DFT results

According to GGA-PBEsol, Li4CaSb2 [R-3m, #166] has a stiffness matrix element C13 of 11.07 GPa, a stiffness matrix element C33 of 65.28 GPa, a stiffness matrix element C44 of 21.71 GPa, an isotropic Poisson ratio (VRH) of 0.173, a polycrystalline P-wave velocity of 4.508 km/s and a transverse elastic wave velocity in the polycrystal of 2.835 km/s. According to r²SCAN, Mg4OTe3 [R3m, #160] has a ΔEf of -1.17 eV per atom. According to rVV10, V3S5Se [P3m1] has a cell volume per atom of 18.3 Å3/atom. At the PET-MAD-S 1.6 (machine-learned potential) level, Ta3AsP2 [Fdd2, #43] shows an incompressibility of 173 GPa.